When Fe$_4$Ni (No. 87) is calculated with MACE-MPA-0 (machine-learned potential) (remark: without LO-TO splitting), the highest zone-center phonon is 252 cm-1.
We ran PBE on Mg$_2$SnSiN$_4$ (No. 82) (remark: without LO-TO splitting) and found that its highest zone-center phonon is 749 cm-1.
When Y$_2$Sc$_2$InN$_5$ (No. 12) is calculated with PET-OMat-S+D3(BJ) (machine-learned potential) (remark: without LO-TO splitting), the highest zone-center phonon is 589 cm-1.
We ran PET-MAD-S 1.6 (machine-learned potential) on TiNbSi$_4$ (No. 22) (remark: without LO-TO splitting) and found that its highest zone-center phonon is 410 cm-1.
When Co$_2$Cu$_2$Al (No. 44) is calculated with PET-OMat-S (machine-learned potential) (remark: without LO-TO splitting), the highest zone-center phonon is 316 cm-1.
When Cu$_2$MnSn (No. 63) is calculated with MACE-MPA-0 (machine-learned potential) (remark: without LO-TO splitting), the highest zone-center phonon is 193 cm-1.
We ran PBE on Fe$_2$CoNi (No. 123) (remark: without LO-TO splitting) and found that its highest zone-center phonon is 245 cm-1.
We ran PBE+D3 on Sn2GeSi (R3m) (remark: without LO-TO splitting) and found that its highest zone-center phonon is 325 cm-1.
When GaAl4PSb4 (R3m) is calculated with MACE-MPA-0+D3(BJ) (machine-learned potential) (remark: without LO-TO splitting), the highest zone-center phonon is 398 cm-1.
When NiAgIn$_3$ (No. 156) is calculated with PBE (remark: without LO-TO splitting), the highest zone-center phonon is 189 cm-1.
We ran PET-OMat-S (machine-learned potential) on SrPtZnGa (No. 160) (remark: without LO-TO splitting) and found that its highest zone-center phonon is 193 cm-1.
When MnVP$_2$ (No. 31) is calculated with MACE-MPA-0 (machine-learned potential) (remark: without LO-TO splitting), the highest zone-center phonon is 304 cm-1.
When TiNi$_3$Al$_2$ (No. 164) is calculated with MEAM (force field) (remark: without LO-TO splitting), the highest zone-center phonon is 371 cm-1.
We ran PBEsol on PtPd$_2$Bi$_3$ (No. 167) (remark: without LO-TO splitting) and found that its highest zone-center phonon is 188 cm-1.
We ran MEAM (force field) on FePd (R-3m) (remark: without LO-TO splitting) and found that its highest zone-center phonon is 172 cm-1.
We ran SevenNet-0 (machine-learned potential) on Bi$_4$Te$_2$Se (No. 166) (remark: without LO-TO splitting) and found that its highest zone-center phonon is 132 cm-1.
When Ge2SeTe (Cm) is calculated with PET-OMat-S (machine-learned potential) (remark: without LO-TO splitting), the highest zone-center phonon is 185 cm-1.
When Bi$_2$Sb$_2$SeTe$_5$ (No. 12) is calculated with SevenNet-0+D3(BJ) (machine-learned potential) (remark: without LO-TO splitting), the highest zone-center phonon is 162 cm-1.
When CdZn$_4$S$_4$Te (No. 160) is calculated with MACE-MPA-0 (machine-learned potential) (remark: without LO-TO splitting), the highest zone-center phonon is 303 cm-1.
When zinc metastannate (No. 12) is calculated with MACE-MPA-0 (machine-learned potential) (remark: without LO-TO splitting), the highest zone-center phonon is 630 cm-1.
We ran PBE on half-Heusler TiNiSi (remark: without LO-TO splitting) and found that its highest zone-center phonon is 328 cm-1.
We ran EAM (force field) on Ni$_2$AuAg (No. 12) (remark: without LO-TO splitting) and found that its highest zone-center phonon is 221 cm-1.
We ran SevenNet-l3i5 (machine-learned potential) on TaNbN2 (Imm2) (remark: without LO-TO splitting) and found that its highest zone-center phonon is 583 cm-1.
We ran MEAM (force field) on Ni$_2$MnFe (No. 123) (remark: doubtful: it relaxed to a cell whose proportions differ from the given one's by over 8%; without LO-TO splitting) and found that its highest zone-center phonon is 267 cm-1.